Simulation summary

Crystal & Symmetry & Theory & Result \\
\hline
Nb$_{4}$B$_{3}$C$_{2}$ & No. 63 & DFT (r2SCAN) & ε$_{2}$^inter(3 eV) 15; ε$_{2}$^inter(5 eV) 12 \\
Y$_{2}$Co$_{3}$Ge$_{5}$ & No. 72 & DFT (r2SCAN) & Ge 4p orbital occupancy per atom 2.9; centroid of the occupied Ge 4p PDOS (E$_{F}$ = 0) -3.64 eV \\